Calculated properties

| Formula | Symmetry | Theory | net magnetic moment μ [μ_B/atom] |
|---|---|---|---|
| orthorhombic thallous bromide | - | vdW-DF-cx | 0.00 |
| RbKBr2F4 | No. 123 | r2SCAN | 0.00 |
| ZnMnO3 | No. 161 | r2SCAN+U | 0.60 |
| CsAgNiF6 | No. 22 | r2SCAN+U | 0.00 |